Calculated properties

At the rev-vdW-DF2 level, the reaction SiHCl3* → SiHCl2* + Cl* on Si-terminated MnP-type RhSi(011) (axes b < a < c) precovered with 7.6 Cl per nm² (1.58 nm² of surface per periodic cell) (remark: this method missed its lab check on clean surfaces' barriers; the layer rearranges into a higher form than its reference, and a lower one may exist) shows an activation energy from the adsorbed reactant of 2.00 eV and a transition-state energy referenced to the vapor-phase reactant of 1.67 eV. According to r2SCAN+rVV10, a lone ruthenium atom on iridium (111) carrying 25% of a monolayer of oxygen (remark: a lower site may have been missed; the added element's arrangement is assumed) has a d_TS(ad–O), shortest, lowest-barrier hop of 1.78 angstrom, a h_TS of the easiest hop (zero at the clean surface's outermost atom) of 0.76 angstrom, a QTAIM (Bader) charge at the saddle point of the lowest-barrier hop of 1.11 e and a size of the adatom's Hirshfeld spin moment at the activated state of the easiest hop of 0.00 Bohr magnetons. At the ωB97M-V//ωB97X-D3(BJ) level, the product complex of the gas-phase ligand exchange Zr(N(CH3)2)4 + SiH2Cl2 → Zr(N(CH3)2)3Cl + SiH2ClN(CH3)2 (in the singlet electronic state) (remark: not checked against measurements) shows an enthalpy relative to the separated reactants at 298 K of -146.7 kJ/mol. According to r2SCAN+rVV10, one Ne atom in amorphous phase of ZrSiO4 (at one cell's bottleneck, in a ring of 2 Zr, 4 Si and 6 O atoms, centred 1.61 Å from the nearest atom of the undisturbed glass, closest contact Ne to O 2.32 Å) (remark: not checked against measurements; a learned potential made the glass) has a permeation energy barrier ΔE_perm (top of the easiest pathway through the glass, with the free gas as zero) of 1.21 eV, an activation energy for diffusion, from the most stable site to the top of the easiest path through the glass of 1.37 eV and a ZPE correction to the activation energy of permeation of 0.03 eV. According to TASK on r2SCAN geometries, Zn2SnO4 (P4122) with Al on 6.25% of the Zn sites (1.5×10²¹ cm⁻³) (periodic array of neutral dopants, site beside 6 O, at the undoped r2SCAN lattice, site symmetry 2, no spin-orbit coupling) (remark: the same calculation in HSE06 missed its lab check) has a Fermi level position above the VBM of 4.123 eV, a doping-induced increase in optical bandgap of 1.229 eV, an electron optical effective mass of 0.496 mₑ and a ħω_p of 2.07 eV. According to PBEsol on HSE06 geometries, a beryllium-on-aluminum substitution neighboring an yttrium-on-aluminum substitution (Be_{Al}–Y_{Al}) in aluminum nitride (charge 0, spin 1/2, about C1 symmetry, nucleus: Y with 5 N at 2.13 to 2.87 Å, part of the defect, 2.19 Å from the atom with the most spin) has a N↑ − N↓ in the atom's Voronoi cell of 0.052 electrons. According to HSE06 on r2SCAN geometries, an O atom (bonded to 2 In and 1 Zn at 1.93 to 2.22 Å) in amorphous indium-zinc oxide (1:2 In:Zn) (defect-free, melt-quenched sample 5) (remark: such values missed their lab check; a learned potential made the glass) has a ¹⁷O C_Q of 5.81 MHz. At the LAK on r2SCAN geometries level, an O atom (neighbours Ga at 1.86 Å (which has 4 O), Zn at 1.99 Å (4 O), Zn at 1.99 Å (2 O), Zn at 2.14 Å (5 O); 3.02 Å from the defect) at an O vacancy holding one H (charge 0; as H on metal; the missing O was bonded to 2 Ga and 1 Zn; nearest metals Ga at 1.7 Å, Zn at 2.0 Å, Ga at 2.9 Å, Zn at 3.0 Å and Zn at 3.3 Å) in amorphous gallium-zinc oxide (1:5 Ga:Zn) (remark: not checked against measurements; a learned potential made the glass; it may ionize in a larger cell; this form is never the stable one in HSE06) shows an oxygen-17 isotropic hyperfine coupling (HFC) of -69.7 MHz, a smallest-magnitude principal component of the oxygen-17 hyperfine interaction of -63.0 MHz, an intermediate-magnitude principal component of the oxygen-17 hyperfine interaction of -63.2 MHz and an oxygen-17 principal hyperfine parameter A of largest magnitude of -82.9 MHz. According to optB88-vdW//rev-vdW-DF2, the reaction Pt(CH2CHCH2)2* → Pt(CH2CHCH2)* + CH2CHCH2* on Si-terminated PtSi(011) (axes b < a < c) precovered with 5.7 Cl per nm² (1.58 nm² of surface per periodic cell) (remark: the same calculation in rev-vdW-DF2 missed its lab check on clean surfaces' barriers; the saddle is mainly another motion than the bond's breaking) has an activation energy from the adsorbed reactant of 0.33 eV, a transition-state energy referenced to the vapor-phase reactant of -0.43 eV and a transition-state destabilization relative to the clean surface, both energies referenced to the gas (positive = less stable) of 2.99 eV. At the HSE06 level, monoclinic HfO2 of space group P21/c doped with Al (3.12% of cation sites) and Sc (3.12% of cation sites), compensated by vacancies on 1.56% of O sites (unstressed, disorder represented by a single Hf30AlScO63 quasirandom cell) (remark: not checked against measurements) shows a mean electronic dielectric constant of 4.21. According to rev-vdW-DF2 on r2SCAN+rVV10 geometries, one Cd atom on free-standing monolayer 1T-SnS2 with one S vacancy in the upper face (remark: not checked against measurements; may not be converged; a lower state that displaces an atom of the sheet isn't counted) has a penetration barrier through the sheet from the most stable site of 1.22 eV. According to rev-vdW-DF2//r2SCAN+rVV10, the etch step (*Ge)(*Si)(*SiCl)SiCl + Cl(g) → (*Si)(*SiCl)SiCl2 + *Ge• (Cl• breaking the Si-Ge back bond, from the Si side; Ge in place of one of the site's Si neighbours) on mono-Cl-terminated Si(100)-(2×1) (one Cl bonded to each dimer atom) (simulation cell with a 1.18 nm² cross-section parallel to the surface) (remark: not checked against measurements; without the halogen atom's spin-orbit coupling) has an adsorption energy before reaction (negative if bound) of -0.41 eV.